First-principles data

Crystal & Space group & Method & Result \\
\hline
Y4Ru3 & I-43m, cubic & r²SCAN & ε2^inter(3 eV) 18; ε2^inter(5 eV) 7.6 \\
Ca2Mg3Pt2Sn & Cm, monoclinic & r²SCAN & ε2^inter(0.5 eV) 111; ε2^inter(0.75 eV) 55; ε2^inter(1 eV) 36; ε2^inter(1.25 eV) 22; ε2^inter(1.5 eV) 15; ε2^inter(2 eV) 11 \\
SrLaAg2 & Fm-3m, cubic & r²SCAN & L* 70; a* 15; CIELAB yellow-blue coordinate b* -5; chroma in the CIE L*a*b* colour space 16 \\
AcBi3S6 & P2_1/m, monoclinic & r2SCAN+rVV10 & V/N 26.6 A^3/atom \\
Y6Ge3SeS2 & C2/m, monoclinic & r²SCAN & occupied Se 4p band center relative to the Fermi level -4.18 eV; S 3p orbital occupancy per atom 4.8; occupied S 3p band center relative to the Fermi level -4.36 eV \\
ZrPd6In5 & Immm, orthorhombic & r²SCAN & distance between the nearest palladium and indium atoms 2.78 Å; distance between the nearest zirconium and palladium atoms 2.81 Å \\
Ba2RhAs & Amm2 & r2SCAN+rVV10 & intensity reflection coefficient at 450 nm 42 %; intensity reflection coefficient at 550 nm 46 %; intensity reflection coefficient at 633 nm 45 %; intensity reflection coefficient at 650 nm 47 % \\
SnGeF6 & C2/m, monoclinic & r²SCAN & elastic stiffness C44 21.5 GPa; elastic stiffness C55 30.5 GPa; elastic stiffness C66 26.5 GPa; elastic stiffness C15 11.8 GPa; elastic stiffness C25 -4.6 GPa; elastic stiffness C35 19.4 GPa \\